DFT results

Within GFN1-xTB (tight binding), GeSi2 (space group I-4m2) is found to have an atomic volume of 22.7 Å³/atom.
Within r2SCAN meta-GGA, TaGe (space group P6_3/mmc) is found to have an atomic volume of 21.8 Å³/atom.
GaAlB2N4 (space group Pm) was studied in GGA-PBE, where its atomic volume equals 8.6 Å³/atom.
Within GGA-PBEsol, Mn2AuZn (space group P4/mmm) (+1% uniaxial strain along [110]) is found to have an atomic volume of 14.4 Å³/atom.
La2YScO6 (space group Amm2) (at 10 GPa) was studied in PET-MAD-S 1.6 (machine-learned potential), where its atomic volume equals 14.0 Å³/atom.
Within GGA-PBEsol, AuF (space group Fm-3m) is found to have an atomic volume of 15.0 Å³/atom.
PtNiSi2 (space group Pmn21) (+1.6% biaxial strain in the (100) plane) was studied in AM05, where its atomic volume equals 13.5 Å³/atom.
Cs2LiSbCl6 (space group I4/mmm) was studied in GGA-PBEsol, where its atomic volume equals 28.1 Å³/atom.
Within vdW-DF-C09, MnCoAlSi (space group F-43m) (+1.5% uniaxial strain along [111]) is found to have an atomic volume of 11.2 Å³/atom.
Within GFN1-xTB (tight binding), ordered Sn0.1Si0.4Ge0.5 (space group Cm) (-2% uniaxial strain along [001]) is found to have an atomic volume of 23.7 Å³/atom.
Within TPSS, CeZr (space group R-3m) is found to have an atomic volume of 24.8 Å³/atom.
ordered Hf0.5Ti0.5O2 (space group F-43m) was studied in PET-OMAD-S+D3(BJ) (machine-learned potential), where its atomic volume equals 26.6 Å³/atom.
Within EAM (force field), TaMo5 (space group Cmmm) (+2% biaxial strain in the (001) plane) is found to have an atomic volume of 16.3 Å³/atom.
Within GGA-PBE, TiSiC2 (space group P3m1) (at 3 GPa) is found to have an atomic volume of 11.6 Å³/atom.
ordered Sc0.8In0.2N (space group C2/m) (+0.8% uniaxial strain along [001]) was studied in GGA-PBEsol, where its atomic volume equals 11.5 Å³/atom.
Within r2SCAN+rVV10, ZrNbF6 (space group Fm-3m) is found to have an atomic volume of 17.8 Å³/atom.